At the r2SCAN on HSE06 geometries level, a defect pair of a vacant O site and Nb replacing Hf in monoclinic HfO2 in P21/c (charge -3, spin 1, on the O site with 3 Hf at a mean 2.08 Å, about C1 symmetry, nucleus: Nb with 4 O at 2.10 to 2.24 Å and 1 Hf at 2.78 Å, part of the defect and with the most spin) (remark: the ground state is unsure) shows a net spin on the atom (in its Voronoi cell) of 1.428 electrons.
According to DD-PBE0 on HSE06 geometries, W on Hf's site next to Y on Hf's site in HfZrO4 in Pc (polar orthorhombic phase, Hf and Zr in alternate (001) planes, charge 0, spin 1/2, about C1 symmetry, nucleus: Y with 7 O at 2.15 to 2.36 Å, part of the defect, 3.8 Å from the atom with the most spin) has a net spin on the atom (in its Voronoi cell) of 0.002 electrons.
At the PBEsol on HSE06 geometries level, Rh replacing Si in 4H-SiC (4H polytype, charge -2, spin 3/2, on the hexagonal site of Si, about C3v symmetry, nucleus: Si with 4 C at 1.82 to 1.91 Å, 3.09 Å from the atom with the most spin, mean of 3 alike) shows a net spin on the atom (in its Voronoi cell) of 0.026 electrons.
According to HSE, In on Si's site next to interstitial Co in diamond cubic Si in Fd-3m (charge 0, spin 1, about C3v symmetry, nucleus: Si with 4 Si at 2.35 to 2.36 Å, 4.52 Å from the atom with the most spin, mean of 3 alike) has a net spin on the atom (in its Voronoi cell) of 0.005 electrons, a net s spin on the atom (in its PAW sphere) of 0.001 electrons and a net p spin on the atom (in its PAW sphere) of 0.002 electrons.